DFT results

Compound, Space group, Case, Method, Remark, Result
c-silicon, -, "zinc-carbon pair (Zn_Si–C_Si), charge -1, Cs but nearly C3v symmetry, local vibrational mode: the highest of 3", RPBE at r²SCAN's lattice, -, "harmonic vibrational frequency (64-site supercell, single k-point) 640 cm^-1"
"Si0.5Ge0.5(100)-(2×1), with one H on each dimer atom", -, "band of the Ge-H stretch of GeH bonded to two Ge and Si (one mode per cell) at the reacting site before the step Si-H* + Hf(NMe2)4 → Si-Hf(NMe2)3* + HNMe2, 1.2 nm² cell", r²SCAN+rVV10, one random arrangement of the alloy, wave number (harmonic) 2060 cm^-1; anharmonic vibrational frequency in the Morse approximation 1980 cm^-1; harmonic frequency with H replaced by D 1467 cm^-1
β-Si3N4(0001) with 6.0 NH2/nm² and 6.0 NH/nm², -, "band of the symmetric C-H stretch of CH3 bonded to C (3 modes per cell) at the reacting site after the step N-H* + Hf(NEtMe)4 → N-Hf(NEtMe)3* + HNEtMe, slab model with a cell area of 1.5 nm²", rev-vdW-DF2, such values missed their lab check in r2SCAN+rVV10; the product may have lower forms, intensity-weighted harmonic frequency ΣI_iω_i/ΣI_i 2931 cm^-1
quartz (silica), "P3221, No. 154", "vacancy-fluorine pair (V_Si–F_O), charge +1, C1 symmetry, local vibrational mode: the 2nd highest of 2 found about its light atoms, mainly a stretch of Si-F, in a phonon gap", HSE06 at r²SCAN's lattice, "its lab check passed, but had no case like this; further local modes may be missing", "harmonic vibrational frequency (72-site supercell, single k-point) 968 cm^-1"